When orthorhombic Pb4SSeTe2 [Pmm2, #25] (+1.6% (010) biaxial strain, out-of-plane dimension fixed) is calculated with r²SCAN, the mean nearest-neighbor separation is 3.071 Å, the min. Se–1NN distance is 3.025 Å and the largest Se–ligand distance in the first coordination shell is 3.222 Å. We ran GGA-PBE on a 2D sheet of CdBr2 (biaxial in-plane strain ε = +0.75%) and found that its E_strained − E_unstrained is 0.423 meV per atom and its average in-plane stress (tensile positive) is 0.255 N/m. We ran GGA-PBE on cubic Ca2OsH6 [Fm-3m, #225] and found that its cell volume per atom is 11 Å^3/atom. We ran PBE+D3(BJ) on TiReS4 [P-6m2] (at 2 GPa) and found that its magnetic moment per atom is 0.1 μ_B/atom.